DFT results

| Formula | Case | Functional | Result |
|---|---|---|---|
| Sr-Ge co-doped wurtzite AlN with 25% Sr and 25% Ge on the cation sites | stress-free, one quasi-random Al24Sr12Ge12N48 cell | r2SCAN+rVV10 | V per cation 25.41 Å³; c/a ratio 1.573; mean internal coordinate u 0.3877 |
| HfO2:(La,Ta) in the polar Pca2₁ phase, on 6.25% and 6.25% of cation sites respectively | (001) film at +2% biaxial strain, one quasi-random Hf28La2Ta2O64 cell, lowest unconstrained path found for polarization reversal in 32 formula units | r2SCAN+rVV10 | volume per cation site (TS) 35.02 Å³; calculated bandgap (at the transition state) 4.27 eV |
| (Li, Si) co-doped layered hexagonal AlN with 2.08% Li and 4.17% Si on the cation sites, layers held flat | stress-free, one quasi-random Al45Si2LiN48 cell | r2SCAN+rVV10 | V per cation 19.29 Å³; c/a ratio 1.258 |
| wurtzite AlN with Mg on 8.33% of the cation sites and Zr on 8.33% of the cation sites | (0001) film at +2% biaxial strain, one quasi-random Al40Mg4Zr4N48 cell, uniform polarization reversal through the layered hexagonal structure | r2SCAN+rVV10 | volume per cation site (TS) 19.91 Å³; lattice parameter ratio c/a of the transition-state structure 1.355; calculated bandgap (at the transition state) 2.02 eV |
| polar Pca2₁ HfO2 containing Y on 6.25% of cation sites together with compensating O-site vacancies on 1.56% of O sites | (111) film at -1% biaxial strain, one quasi-random Hf30Y2O63 cell, uniform polarization reversal through the tetragonal structure | r2SCAN+rVV10 | volume per cation site (TS) 33.22 Å³; calculated bandgap (at the transition state) 4.30 eV |
| polar orthorhombic (Pca21) HfO2 with S on 3.12% of the anion sites | stress-free, Hf32O62S2 cell | r2SCAN+rVV10 | V per cation 33.63 Å³; average polar distortion amplitude per anion, measured from the fluorite positions 0.321 Å |
| Zn-Zr co-doped wurtzite Al0.75Sc0.25N with 4.17% Zn and 4.17% Zr on the cation sites | stress-free, one quasi-random Al32Sc12Zr2Zn2N48 cell, uniform polarization reversal through the layered hexagonal structure | r2SCAN+rVV10 | volume per cation site (TS) 21.93 Å³; lattice parameter ratio c/a of the transition-state structure 1.290; calculated bandgap (at the transition state) 2.17 eV |
| polar orthorhombic (Pca21) ZrO2 with Y on 6.25% of the cation sites and Cl on 3.12% of the anion sites | stress-free, one quasi-random Zr30Y2O62Cl2 cell | r2SCAN+rVV10 | V per cation 34.79 Å³; average polar distortion amplitude per anion, measured from the fluorite positions 0.304 Å |